DFT results

Crystal & Space group & Method & Remark & Result & lab value \\
\hline
CoFe2O4 (cobalt ferrite) & Imma, No. 74 & PBE+D3 & D3 may have made this false & magnetic moment 0.43 μB/atom & CoFe2O4 (spinel, Fd-3m): saturation moment per atom 0.529 μB \\
hcp Ru & P63/mmc & optB86b-vdW & - & lattice constant a 2.707 Å; lattice constant c 4.271 Å & a = 2.706, c = 4.281 Å (single crystal, 293 K, X-ray diffraction) \\
galenobismutite (PbBi2S4) & - & PBE+D3 & - & calculated least direct gap 1.14 eV & - \\
calomel (mercurous chloride) & - & r²SCAN & - & cohesive energy 1.59 eV per atom & cohesive energy 631.21 kJ/mol for Hg2Cl2 (298 K) \\
helvite (Be3Mn4Si3O12S) & - & HSE06+D3 & D3 may have made this false & calculated band gap 4.78 eV & - \\
rock-salt tin telluride & - & LAK & - & calculated band gap 0.41 eV & band gap 0.18 eV (NaCl type, 300 K) \\
orthorhombic heptachromium tricarbide & - & r2SCAN0 & - & magnetic moment 0.40 μB/atom & - \\
H-phase Ti2CS & - & HSE & - & formation energy -1.40 eV/atom & - \\